With LDA (VWN), we obtain for Mo2Si (I4/mcm, tetragonal) a DOS within ~0.2 eV of E_F of 0.782 states/eV per atom. Calculations on Nb3Ti2Mo4 (P-3m1, trigonal) with HSE12 (remark: doubtful) yield a DOS within ~0.2 eV of E_F of 0.769 states/eV per atom. Calculations on V2CP2 (C2/m, monoclinic) with vdW-DF-cx yield a DOS within ~0.2 eV of E_F of 0.419 states/eV per atom. With WC, we obtain for WCu (Pmmn) a DOS within ~0.2 eV of E_F of 0.449 states/eV per atom and a Fermi velocity averaged over the Fermi surface of 5.089 10⁵ m/s. Calculations on PtZn3 (P6_3/mmc, hexagonal) with r2SCAN meta-GGA yield a DOS within ~0.2 eV of E_F of 0.284 states/eV per atom. With r²SCAN+rVV10, we obtain for ZrHfS3Te (P3m1, trigonal) a DOS within ~0.2 eV of E_F of 0.223 states/eV per atom. With r²SCAN+SOC, we obtain for PtAg (P-3m1, trigonal) (lattice fixed to that of AuAg) a DOS within ~0.2 eV of E_F of 0.696 states/eV per atom and a Fermi velocity averaged over the Fermi surface of 4.673 10⁵ m/s. Calculations on MgLaSn (P4/nmm, tetragonal) with r2SCAN meta-GGA yield a DOS within ~0.2 eV of E_F of 0.859 states/eV per atom, a Drude plasma energy ħω_p averaged over directions of 2.583 eV, an in-plane Drude plasma frequency of 2.772 eV, a Drude ħω_p (c-axis component) of 2.158 eV, a directionally averaged resistivity–mean free path product of 24.50 10⁻¹⁶ Ω m² and a resistivity–mean free path product in the basal plane of 21.98 10⁻¹⁶ Ω m². With r2SCAN meta-GGA, we obtain for YPd (Cmcm, orthorhombic) (lattice fixed to that of YNi) a DOS within ~0.2 eV of E_F of 0.667 states/eV per atom and a Fermi velocity averaged over the Fermi surface of 4.640 10⁵ m/s. Calculations on barium pernitride (BaN2) (I4/mmm, tetragonal) (lattice fixed to that of SrN2) with MS-B86bl yield a DOS within ~0.2 eV of E_F of 0.494 states/eV per atom and a Fermi velocity averaged over the Fermi surface of 6.094 10⁵ m/s. With HSE06 hybrid DFT, we obtain for In4SnS3 (I4/mmm, tetragonal) a DOS within ~0.2 eV of E_F of 0.228 states/eV per atom. Calculations on MgSc2Pt2 (Immm) with PBEsol+SOC yield a DOS within ~0.2 eV of E_F of 0.750 states/eV per atom. Calculations on PtAlSi (F-43m, cubic) with r2SCAN meta-GGA yield a DOS within ~0.2 eV of E_F of 0.304 states/eV per atom, a Fermi velocity averaged over the Fermi surface of 9.891 10⁵ m/s, a Drude plasma energy ħω_p averaged over directions of 7.270 eV and a directionally averaged resistivity–mean free path product of 10.22 10⁻¹⁶ Ω m². Calculations on Rb2NaBaF6 (Fm-3m, cubic) with LAK (remark: doubtful: the average over energy may be far from the value at the Fermi level itself, and can even change the other way) yield a DOS within ~0.2 eV of E_F of 1.253 states/eV per atom. With OFR2, we obtain for TaAlRu3 (Cmcm, orthorhombic) a DOS within ~0.2 eV of E_F of 0.603 states/eV per atom. Calculations on thallium(I) selenide (Tl2Se) (P-3m1, trigonal) (lattice fixed to that of In2Se) with rSCAN yield a DOS within ~0.2 eV of E_F of 0.158 states/eV per atom. With HSE06 hybrid DFT, we obtain for TiNiGa (P-62m, hexagonal) ((10-10)-plane biaxial strain: +1%, cell clamped out of plane) a DOS within ~0.2 eV of E_F of 0.329 states/eV per atom, a strain energy of 2.921 meV/atom and a ⟨σ_∥⟩ (tension positive) of 3.463 GPa. Calculations on SrAgZn2Sn (Imm2, orthorhombic) with r²SCAN+rVV10+SOC yield a DOS within ~0.2 eV of E_F of 0.423 states/eV per atom. Calculations on Cu2PdZn4 (I4/mmm, tetragonal) with GGA-PBEsol yield a DOS within ~0.2 eV of E_F of 0.253 states/eV per atom. Calculations on YPdAg4 (F-43m) (on the lattice of CaPdAg4) with r2SCAN meta-GGA yield a DOS within ~0.2 eV of E_F of 0.639 states/eV per atom, a Drude plasma energy ħω_p averaged over directions of 4.711 eV and a directionally averaged resistivity–mean free path product of 12.80 10⁻¹⁶ Ω m². Calculations on γ′-TiCo3 (+1.5% (001) biaxial strain) with GGA-PBEsol yield a DOS within ~0.2 eV of E_F of 1.259 states/eV per atom, a Fermi velocity averaged over the Fermi surface of 2.310 10⁵ m/s, a near-E_F spin polarization of -54.19 %, a highest spin moment of any atom of 1.087 Bohr magnetons, a strain energy of 3.566 meV/atom and a ⟨σ_∥⟩ (tension positive) of 3.396 GPa. Calculations on CaRuAl2 (P4/mmm, tetragonal) (lattice fixed to that of CaRuGa2) with HSE12+SOC yield a DOS within ~0.2 eV of E_F of 0.266 states/eV per atom and a Fermi velocity averaged over the Fermi surface of 6.982 10⁵ m/s. Calculations on Ba3PtAu2As3 (R32, rhombohedral) with HSE03 yield a DOS within ~0.2 eV of E_F of 0.166 states/eV per atom. Calculations on Hf5GaN4 (I4/m, tetragonal) (under an applied pressure of 6 GPa) with HSE06 hybrid DFT yield a DOS within ~0.2 eV of E_F of 0.253 states/eV per atom. Calculations on CaLiIn5 (P4/mmm) (on the lattice of CaZnIn5) with vdW-DF yield a DOS within ~0.2 eV of E_F of 0.488 states/eV per atom. With r²SCAN+D3(BJ), we obtain for SnPt2Se6 (P-3m1) (+1% biaxial strain in the (0001) plane) a DOS within ~0.2 eV of E_F of 0.100 states/eV per atom, a strain energy of 2.315 meV/atom and a ⟨σ_∥⟩ (tension positive) of 1.586 GPa. Calculations on ZrAuZn2 (Fm-3m) (on the lattice of TiAuZn2) with rSCAN yield a DOS within ~0.2 eV of E_F of 0.439 states/eV per atom and a Fermi velocity averaged over the Fermi surface of 5.001 10⁵ m/s. With GFN1-xTB (tight binding), we obtain for NbMoSSe3 (P3m1, trigonal) (remark: doubtful: it relaxed to a cell whose proportions differ from the given one's by over 8%) a DOS within ~0.2 eV of E_F of 0.781 states/eV per atom. Calculations on TiIr (Pnma, orthorhombic) with vdW-DF-cx yield a DOS within ~0.2 eV of E_F of 0.833 states/eV per atom. With HISS+SOC, we obtain for Ti4PAsBiSb (P2/m, monoclinic) (+3% (001) biaxial strain) a DOS within ~0.2 eV of E_F of 0.370 states/eV per atom, a strain energy of 19.22 meV/atom and a ⟨σ_∥⟩ (tension positive) of 5.329 GPa. Calculations on LaAu2ZnGe (I-4m2, tetragonal) with GGA-PBEsol yield a DOS within ~0.2 eV of E_F of 0.429 states/eV per atom, a Hill shear modulus of 26.05 GPa, a Young's modulus E in the Hill approximation of 72.15 GPa, an elastic tensor component C11 of 156.0 GPa, an elastic tensor component C12 of 60.59 GPa and an elastic tensor component C13 of 96.76 GPa. Calculations on Co4PtAl5 (P4/mmm, tetragonal) with HSE12s+SOC yield a DOS within ~0.2 eV of E_F of 0.132 states/eV per atom.